Simulation summary

| crystal | case | theory | d_min(P-Rh) [Å] | Bader charge of the P solute [e] | dilation normal to the GB plane relative to the clean GB [Å] |
|---|---|---|---|---|---|
| fcc Rh Σ7(321)[-111] symmetric tilt GB with P solute | interstitial, 3.7 solute atoms per nm² | r2SCAN meta-GGA | 2.29 | 0.09 | 0.35 |